1. Pt2Pd9Cu (P4/mmm, #123): DFT-PBEsol density of states within about 0.4 eV of the Fermi level 1.496 states/eV per atom, shear modulus (Hill average) 62.28 GPa, Young's modulus (Hill average) 170.4 GPa, elastic constant C11 267.7 GPa, elastic constant C12 190.0 GPa, elastic constant C13 189.8 GPa
2. Zr4CoGa (P4/mcc, #124), (110) surface plane, 9.2 Å thick film: DFT-r2SCAN work function 3.22 eV
3. CuHgInTe3 (Cm), (010) surface, 6.7 Å film: DFT-r2SCAN electron affinity 3.96 eV
4. BaGaSbF (P4/nmm), (100) surface, 9.6 Å film: r2SCAN+SOC surface energy 0.35 J/m2
5. NbPt4Pd2, (110)-oriented slab, film thickness ~11 Å, plane indexed on the ordered lattice, Zn replacing the outermost Pd atoms: DFT (LDA) calculated band gap 0.00 eV
6. In3P2As (Pmn21): r2SCAN+D4+SOC (remark: doubtful: it includes the strain energy of another functional's geometry) energy of formation -0.37 eV/atom
7. Zn2SnSi2O8 (C2/m, #12), neutral v_Si, cell size N_atoms = 26: HISS net spin moment of the cell 4 μB, largest spin moment on one atom 0.864 μB
8. cubic hafnium(IV) nitride, Mg_Hf, 1 in every 24 substituted: MACE-MPA-0 (machine-learned potential) substitution energy 3.47 eV
9. ordered In0.8Ga0.2P (I-4, #82): PET-MAD-S 1.6+D3(BJ) (machine-learned potential) shear modulus (Hill average) 34.43 GPa, Young's modulus (Hill average) 88.58 GPa, elastic constant C11 106.9 GPa, elastic constant C12 45.10 GPa, elastic constant C13 54.93 GPa, elastic constant C33 98.31 GPa
10. TiCu2Al (P2/m, #10): SOGGA density of states within about 0.4 eV of the Fermi level 0.848 states/eV per atom
11. Hf2CSb (R-3m, #166), Si_Sb, 1 in every 7 substituted: r2SCAN+SOC density of states within about 0.4 eV of the Fermi level 0.497 states/eV per atom
12. Ag2S3 (Fdd2, #43), (100) surface plane, 6.0 Å thick film: WC electron affinity 4.69 eV
13. BaSrZn2Sn2 (P-3m1, #164), (11-20) surface plane, 4.6 Å thick film: DFT-PBEsol electron affinity 2.98 eV
14. BaNi3Ga2 (P-1, #2): HSEsol calculated band gap 0.00 eV
15. CrPd2O6 (C2/m), sheet, 1 layer: r2SCAN+rVV10 mean distance to the nearest neighbour 1.957 Å, height between the outermost atoms 1.990 Å, lattice constant a 2.969 Å, lattice constant b 15.57 Å
16. Ir3Ni (Pmmm), (110) surface, 8.7 Å film: HSEsol (remark: doubtful: it includes the strain energy of another functional's geometry) surface energy 2.77 J/m2